First-principles data

With HSE06 on r²SCAN+rVV10 geometries, we obtain for monoclinic (P21/c) ZrO2 with In on 3.12% of the cation sites and Ta on 3.12% of the cation sites (stress-free, one quasi-random Zr30InTaO64 cell) (remark: not checked against measurements) a computed energy band gap (counting any defect levels) of 5.13 eV.
With rev-vdW-DF2, we obtain for BF3* dissociation to BF2* + F* at the (111) surface of iridium (remark: this method missed its lab check; the top lies below the separated reactants or products) a barrier height from the adsorbed reactant to the transition state of 0.81 eV and a transition-state energy relative to the gas-phase reactant of 0.61 eV.
Calculations on the reaction Rh(C2H4)2(Cp)* + O* → Rh(cyclo[CCHCHCHCH])(C2H4)2* + OH* on Rh(211) with optB88-vdW//rev-vdW-DF2 (remark: the same calculation in rev-vdW-DF2 missed its lab check) yield an activation energy Ea (reference: reactants adsorbed separately) of 1.55 eV.
With a collision-limit estimate on ωB97M(2)//PBE0-D3(BJ), we obtain for the gas-phase reaction AlHCl2 → AlHCl + Cl (remark: not checked against measurements) a log10 of an upper bound on the high-pressure rate constant in s⁻¹ at 200 °C of -37.4, a log10 of an upper bound on the high-pressure rate constant in s⁻¹ at 300 °C of -28.0 and a log10 of an upper bound on the high-pressure rate constant in s⁻¹ at 400 °C of -21.3.
Calculations on gaseous TiCpH⁺ (doublet, cation of: (cyclopentadienyl)hydridotitanium) with ωB97X-D3(BJ) yield a q_Hirshfeld(Ti) of 0.82 e, a total Hirshfeld charge of the cyclopentadienyl group of 0.33 e, a Hirshfeld charge q of the H atom bonded only to the central Ti of -0.15 e, a net Hirshfeld spin population at the Ti site of 0.99, a Hirshfeld spin population ρs(Cp) of 0.04 and a Hirshfeld spin on the terminal H bound directly to the central Ti of -0.02.
With DFT-HSE06, we obtain for polar orthorhombic (Pca21) HfO2 with Si on 3.12% of the cation sites and Ti on 3.12% of the cation sites (stress-free, one quasi-random Hf30SiTiO64 cell) (remark: not checked against measurements) a computed energy band gap (counting any defect levels) of 4.81 eV.
With DFT-r2SCAN, we obtain for a Ga atom (neighbours O at 1.79, 1.82 and 1.83 Å; nearest metal In at 2.87 Å; 2.52 Å from the defect) with the most spin in its sphere at an O vacancy holding one H (charge 0; as H on metal; the missing O was bonded to 2 Ga and 1 Zn; nearest metals Ga at 1.9 Å, Zn at 1.9 Å, Ga at 2.5 Å, Ga at 3.2 Å and In at 3.4 Å) in amorphous indium gallium zinc oxide with an atomic ratio of In:Ga:Zn = 1:3:2 (remark: not checked against measurements; a learned potential made the glass; this method's Ga and In couplings were 30 to 70% too small in two measured radicals; the isotropic part lacks core polarization; this form is never the stable one in HSE06) an A_iso(⁶⁹Ga) of 1061 MHz, a gallium-69 principal hyperfine value of least magnitude of 1006 MHz, a ⁶⁹Ga HFC tensor principal value of intermediate magnitude of 1009 MHz and a principal value of A(⁶⁹Ga) with the largest magnitude of 1168 MHz.
With ωB97M-V/SMD//B3LYP-D4, we obtain for the intermediate in the aqueous cleavage of the Si-N bond of Si(OH)3-N(SiH3)2 (a cluster model of silicon nitride) by H2SO4 (3 further explicit waters, etchant at 1 mol/L, its parts already together, associative path; at this point: adduct) a Wiberg bond order (WBO) of the silicon–nitrogen bond to the leaving group of 0.41, an IAO net charge q(Si) of the central atom of 1.83 e and a leaving N atom charge (IAO) of -1.10 e.
Calculations on dissociative ionization of gaseous WO2Cl2 into WO2Cl + Cl⁺ + 2 e⁻ by electron impact with r²SCAN-D4//ωB97X-D3(BJ) (remark: not checked against measurements) yield a 0 K thermochemical threshold energy of 17.76 eV.
Calculations on an O atom (bonded to 1 Si at 1.59 Å and 1 Hf at 2.01 Å with an angle of 142°; 1.3 Å from the defect's centre; 0.4 Å into the amorphous SiO2 from the interface) at an O vacancy (charge +2; 0.2 Å into the monoclinic HfO2 from the interface) in a stack of m-HfO2(001) on a-SiO2 with PBEsol ΔSCF on HSE06 geometries (remark: atoms' shifts narrowly missed their lab check; one small model of the interface; includes a wider rearrangement of the stack; atoms move off their sites; the defect has rebonded away from its first site; not converged with the cell's size) yield an O 1s core-level shift relative to the same atom in the defect-free structure of 0.23 eV, an initial-state contribution to the O 1s core-level shift relative to the same atom without the defect of 0.18 eV and a final-state component of the O 1s CLS vs. the same atom in the defect-free cell of 0.05 eV.
With r²SCAN+rVV10 on rev-vdW-DF2 geometries, we obtain for an ordered monolayer of the thiol C11H24S (R-SH → RS* + ½ H2, R = undecyl) on bare Au(111) substrate (grafting density 5.49 molecules/nm², 2 per simulation cell) (remark: this kind of calculation missed its lab check; without the metal adatoms that real thiolates bind; such changes were mostly too negative; without the herringbone reconstruction) a coating-induced work function change of -1.40 eV.
With r²SCAN on rescaled PBEsol geometries, we obtain for a freestanding [110]-oriented nanowire, 0.61 nm in diameter, of cobalt metal (Fm-3m) (longitudinal transport at 300 K, 7 atoms per period) (remark: not checked against measurements; a lower magnetic state may have been missed) a ballistic Landauer conductance of 5.48 G₀, a ballistic conductance per unit cross-sectional area of 1.39 ×10¹⁵ S/m², a ratio of ballistic conductance per cross-sectional area to that of the bulk of 1.07, a conductivity normalised by its bulk value at the same constant τ of 1.09 and a G↑/(G↑ + G↓) in the ballistic limit (↑ = majority spin) of 55 %.